Q: What does r²SCAN give for a neutral copper-site vacancy in cubic Cu6SnO8 (space group Fm-3m) (30-atom cell)?
A: The electronic DOS in a window of about ±0.4 eV centered on the Fermi energy is 0.420 states/eV per atom.

Task: estimate the optB88-vdW result for tetragonal Ca5PdAg4(101) (space group P4/mmm) (14.1 Å film) (remark: doubtful: it includes the strain energy of another functional's geometry).
Answer: surface energy per unit area 0.91 J/m^2

Q: What does PBEsol give for Ta5W (space group P4/mmm)?
A: The electronic DOS in a window of about ±0.2 eV centered on the Fermi energy is 1.094 states/eV per atom.

Q: What does HSE06 give for substitutional nickel on the titanium site (next to 9 Pd and 5 Ti) in tetragonal Ti3Pd5 (space group P4/mmm) (1 in 12)?
A: The electronic DOS in a window of about ±0.4 eV centered on the Fermi energy is 0.452 states/eV per atom.

Q: What does HSE06 give for triclinic Li5CuO4 (space group P-1)?
A: The volume is 8.8 A^3/atom.

Q: What does r²SCAN give for triclinic B24AuSi7 (space group P1) (middle pair) (remark: doubtful: the reference from which the result counts may be unsound)?
A: The pair interaction energy E_int (negative values indicate attraction) is -1.071 eV.

Task: estimate the BEEF-vdW result for tetragonal MgRh4Zn2Ge (space group P4/mmm).
Answer: electronic DOS in a window of about ±0.4 eV centered on the Fermi energy 0.334 states/eV per atom

Q: What does LDA give for a 2D sheet of Pb3CdSSe3 (remark: doubtful)?
A: The ionization potential (IP) is 4.98 eV.

Q: What does SOGGA give for tetragonal Fe2MnSnN (space group P4/mmm) (remark: doubtful: the result may owe much to the strain of another method's geometry)?
A: The electronic DOS in a window of about ±0.4 eV centered on the Fermi energy is 1.086 states/eV per atom, the spin polarization near the Fermi level is -9.86 % and the max. atomic spin moment ms is 1.797 μB.

Task: estimate the HSE06 result for the (001) surface of CoPSe (space group Pbca) (16.6 Å film).
Answer: ionization potential (IP) 5.38 eV

Q: What does MS-PBEl give for a slab cut parallel to the (010) plane of Sr3PdCu (about 8 Å thick (on the ordered crystal's own axes), with Ba for the outermost Sr)?
A: The E_vac − EF is 2.21 eV.

Q: What does PBEsol give for a neutral Zr vacancy (site 2 of 2) in HfZr3V2N6 (space group P-1) (24-atom cell, from the pure elements) (remark: doubtful: it relaxed to a cell whose proportions differ from the given one's by over 8%)?
A: The E_f is 3.58 eV.